Task: estimate the PBE result for BaPd₂CSe in P4mm (remark: doubtful: it includes the strain energy of another functional's geometry).
Answer: formation energy from the elements -0.16 eV atom⁻¹